First-principles data

bare GaN (10-10) substrate, C atom (bonded to H, 2 C and Pt) of intact adsorbed Pt(MeCp)Me3, areal coverage of 1.01 per square nanometer / PBEsol ΔSCF on r2SCAN+rVV10 geometries (remark: its lab check passed, but had no case like this; partly dissociated, with a bond stretched by over 18%; at best metastable, as a reacted form is lower) / C 1s core-level binding energy (CLBE, from the surface's pre-adsorption vacuum level, aligned to one measured peak) 289.22 eV
first intermediate in the aqueous cleavage of the Si-O bond of Si(OH)2-O in the ring Si(OH)2O(SiH2O)3 (a cluster model of SiO2) by two HF, 3 further explicit waters, etchant at 1 mol/L, its parts already together, associative path; at this point: adduct / B3LYP-D4/C-PCM / d(Si–O) for the bond to the leaving group 1.779 angstrom / interatomic distance between Si and F in the new bond 1.731 angstrom / new bond–leaving group bond angle 177 °